We ran r2SCAN+rVV10 on the (101̄0) surface plane of hexagonal InN₃Sc₄ (P6₃/mmc) and found that its E_vac − EF is 3.1 eV. When the (110) surface of LaSnO (Cmcm) is calculated with DFT-r2SCAN (remark: perhaps lowered by a distortion), the specific surface energy is 0.6 J m⁻². We ran DFT-r2SCAN on the (110) surface plane of tetragonal AgSc₄Zn₃ (P4/mmm) and found that its E_vac − EF is 3.8 eV. We ran r2SCAN+rVV10 on the (011̄8) surface plane of rhombohedral CN₃Ti₄ (R3̄m) and found that its E_vac − EF is 3.1 eV. We ran DFT-HSE06 on monoclinic Ba₃Ca₂N₆Si₂ (C2/c) and found that its total magnetic moment per atom is 0.0 μB/atom. When rhombohedral C₂SeY₄ (R3̄m) is calculated with rev-vdW-DF2, the energy barrier for interlayer sliding is 8.72 meV/Å^2 and the sliding energy barrier (higher value if there are two interlayer gaps) is 8.72 meV/Å^2. When orthorhombic C₂TaY (Pnma) is calculated with DFT-r2SCAN, the volume per atom is 14 A^3/atom. When the (001) surface plane of triclinic Ca₈NaO₅₀Si₁₀SmTi₁₀ (P1) is calculated with DFT-r2SCAN, the specific surface energy is 1.2 J m⁻². When hexagonal BiPd₂Te (P6̄m2) is calculated with r2SCAN+rVV10, the total magnetic moment per atom is 0.0 μB/atom. We ran DFT-r2SCAN on the (041) surface plane of orthorhombic MoTa₇ (Cmmm) and found that its H₂O adsorption energy ΔE_ads in the molecular state from r2SCAN is -0.78 eV. When cubic GeO₈Pb₆ (F4̄3m) is calculated with DFT-r2SCAN, the r2SCAN electronic dielectric constant is 4.58. When the (111) surface of Hf3Zr6O (Cmc21) is calculated with DFT-r2SCAN, the specific surface energy is 1.9 J m⁻².